At the DLPNO-CCSD(T)/CBS//B3LYP-D4 plus ωB97M-V/SMD solvation level, H₃O⁺-mediated Si–N hydrolysis in the SiN_x cluster model Si(NH₂)₂(OH)-NH₂ in aqueous acid (associative attack at 1 molar etchant, with 3 more water molecules included explicitly) (remark: this method missed its lab check) shows a ΔG of the second intermediate vs. separated reactants (adduct, 25 °C) of 0.1 kJ/mol, a Gibbs energy ΔG at 25 °C of the third intermediate (an adduct) referenced to infinitely separated reactants of -84.9 kJ/mol and a Gibbs free energy of the fourth transition state (Si-N bond cleavage) relative to the separated reactants at 25 °C of -47.5 kJ/mol.